Calculated properties

compound  space group  system  theory  remark  result
WMoGeSi3  Cmcm  -  MACE-MPA-0 (machine-learned potential)  -  enthalpy of formation -0.32 eV/atom
IrNiCu2Al4 intermetallic  Cmm2  neutral Ir-on-Ni antisite defect, 32-atom cell, from the pure elements  LDA  doubtful: it includes the strain energy of another functional's geometry  formation energy -1.33 eV
cerium osmium silicide CeOsSi3  I4mm  neutral Ce vacancy, 25-atom cell, from the pure elements  SCAN  doubtful: it includes the strain energy of another functional's geometry  formation energy 5.14 eV
Ta3TiC3Si  Cm  -  WC  -  electronic density of states near the Fermi level (within about 0.2 eV) 0.340 states/eV per atom
Y2CrMoCSi2  Cm  -  PET-OMat-S (machine-learned potential)  -  lowest zone-center optical phonon frequency (negative if imaginary) 146.3 cm⁻¹
SnPt2S2Se4  Cm  neutral Sn-on-Pt antisite defect (next to 6 Se), 36-atom cell  HSE06+D3(BJ)  -  calculated widest DOS gap near the Fermi level E_F 1.134 eV; calculated gap between the highest occupied and lowest unoccupied levels 1.134 eV
Ti2TaSi4Ge2  C2  -  PBEsol+DMFT  -  largest long-lived d-shell local moment in the paramagnetic state 0.075 μ_B; instantaneous d-shell moment (maximum over sites) 1.631 μ_B; quasiparticle mass enhancement 1/Z 1.074
cesium potassium vanadium chloride Cs2KVCl6  Fm-3m  -  r²SCAN  doubtful: the average over energy may be far from the value at the Fermi level itself, and can even change the other way  electronic density of states near the Fermi level (within about 0.4 eV) 0.416 states/eV per atom
MnFe3Co intermetallic  Cmmm  -  MEAM (force field)  -  G_VRH 76.86 GPa; VRH Young's modulus 202.1 GPa; Poisson's ratio (Voigt–Reuss–Hill average) 0.315; longitudinal sound speed in the polycrystalline material 5.987 km/s; speed of sound (shear waves, polycrystal) 3.112 km/s; elastic-constant Debye temperature T_D 455.8 K
211 MAX phase Nb2AlC  -  Cd-on-Al substitution, 12.5% Cd  HSE06  -  electronic density of states near the Fermi level (within about 0.4 eV) 0.311 states/eV per atom
PbCd4S3Se2  C2/m  Mn-on-Cd substitution (next to 3 S and 3 Se), 1 in 12  PET-OMat-S (machine-learned potential)  -  substitutional energy 0.20 eV
VMo5Ge2  P-4m2  neutral V vacancy, 32-atom cell, from the pure elements  MACE-MPA-0 (machine-learned potential)  -  formation energy 2.14 eV
ScHfIrRh intermetallic  F-43m  Ni-on-Rh substitution, 1 in 8  HSE06  -  substitutional energy 1.09 eV
CdInPS  R3m  (11-20) facet, 6.2 Å film  PBEsol  -  E_vac − E_VBM 5.55 eV
calcium oxide CaO3  Aea2  (100) facet, 11.3 Å film  r²SCAN+D4  -  conduction band minimum below the vacuum level 1.96 eV
Zr3C2O  C2/m  N substituting for O, 1 in 6  r²SCAN  -  a-axis lattice constant 5.724 Å; b lattice parameter 9.909 Å; unit-cell parameter c 5.735 Å; average of the 6 shortest interatomic distances from the doping site 2.337 Å; per-atom volume change ΔV/V_0 -0.067 %
Pb4CdTeSSe3  Pm  -  PET-OMat-S (machine-learned potential)  -  highest Gamma-point phonon wavenumber of the calculated cell 198.4 cm⁻¹; Pb4CdS2Se3–Pb4CdTe2Se3 mixing energy (R3m endmembers as reference) 6.045 meV/atom
Co8Si  I4/mmm  -  SevenNet-0 (machine-learned potential)  -  lowest zone-center optical phonon frequency (negative if imaginary) 133.4 cm⁻¹
scandium iridium oxide ScIrO4  P2_1/c  Pd-on-Ir substitution, 1 in 8  optB86b-vdW  -  electronic density of states near the Fermi level (within about 0.4 eV) 0.574 states/eV per atom
Pd2In3 intermetallic  P4/mbm  (100) facet, 7.3 Å film  r²SCAN  -  electronic density of states near the Fermi level (within about 0.2 eV) 0.484 states/eV per atom
HfNbAg intermetallic  P4/nmm  (100) facet, 8.5 Å film  HSEsol+SOC  -  E_vac − E_F 3.71 eV
Pd8SbSe2  C2/m  (100) facet, 13.9 Å film  r²SCAN  -  γ_surf 0.59 J m-2
Hf3IrAl3Si2  P-62m  -  PBEsol  -  bulk modulus B_0 155 GPa
K2SeSO8  P1  -  HSE06  doubtful: it relaxed to a cell whose proportions differ from the given one's by over 8%  enthalpy of formation -1.27 eV/atom
cobalt aluminum fluoride CoAlF6  R-3  Hg-on-Al substitution, 1 in 4  r²SCAN  doubtful: the smearing may have much effect on the result  total spin magnetic moment of the cell 16.83 μ_B
SbSe11Cl6  Cm  far pair  MACE-MPA-0+D3(BJ) (machine-learned potential)  doubtful: the cells may differ in a second way, such as a distortion that only some of them made, so their differences needn't come from the stated change  defect–defect interaction energy (negative if attractive) -0.521 eV
Pt3Ag intermetallic  I4/mmm  Pb-on-Ag substitution, 11.1% Pb  r²SCAN  -  a-axis lattice constant 3.987 Å; unit-cell parameter c 7.958 Å; average of the 12 shortest interatomic distances from the doping site 2.851 Å; per-atom volume change ΔV/V_0 1.105 %
Sn3Ge3Si8  P1  neutral Sn interstitial, 42-atom cell, from the pure elements  vdW-DF-cx  doubtful: it includes the strain energy of another functional's geometry  formation energy 2.68 eV
strontium cobalt nickel phosphide SrCoNiP2  I-4m2  neutral P-on-Ni antisite defect, 25-atom cell  PBEsol  -  mean radial displacement of the defect's first coordination shell (positive outward) 0.056 Å; maximum change in position of a host atom 0.442 Å
CrFe8Ga3 intermetallic  P1  far pair  PET-OMat-S (machine-learned potential)  -  defect–defect interaction energy (negative if attractive) -0.039 eV
SrNbO3  I4/mcm  neutral O interstitial, 30-atom cell  PBEsol+DMFT  -  largest long-lived d-shell local moment in the paramagnetic state 0.174 μ_B; instantaneous d-shell moment (maximum over sites) 1.456 μ_B
mercury zinc telluride Hg3Zn4Te7  Cm  -  r²SCAN  -  a-axis lattice constant 19.50 Å; b lattice parameter 4.450 Å; unit-cell parameter c 10.91 Å; β (conventional cell) 112.1 deg